Simulation summary

Within r2SCAN meta-GGA, Ti6TaRh5 (space group Immm) is found to have a σ_abs/V for a small spherical nanoparticle in water at λ = 400–700 nm of 13 μm²/μm³ and a σ_abs/V for a small spherical nanoparticle in water at λ = 700–1350 nm of 3.2 μm²/μm³.
Ba2ScO4 (space group I4/mmm) was studied in r2SCAN meta-GGA, where its σ_abs/V for a small spherical nanoparticle in water at λ = 400–700 nm equals 4.9 μm²/μm³ and its σ_abs/V for a small spherical nanoparticle in water at λ = 700–1350 nm equals 16 μm²/μm³.